SnLu2SrO6 (No. 4) by r²SCAN -> net spin moment 0.00 μB/atom
Sn2NdLi (No. 63) by r²SCAN (remark: 4f moments left out) -> net spin moment 0.00 μB/atom
VLi2SiO5 (No. 12) by r2SCAN+U -> net spin moment 0.00 μB/atom
plumboselite (Pb3O5Se) by r2SCAN+rVV10 -> net spin moment 0.00 μB/atom